Simulation summary

## SrHfO3 (perovskite, 8 f.u.) with Ga-for-Hf substitution (×1) and interstitial H (×1), lowest arrangement found, stress-free, space group P1, pseudocubic axes a ≤ b ≤ c
LDA results
remark: the same calculation in PBEsol on the r2SCAN+rVV10 structure missed its lab check
optical permittivity along a: 4.43
optical permittivity along b: 4.41
optical permittivity along c: 4.37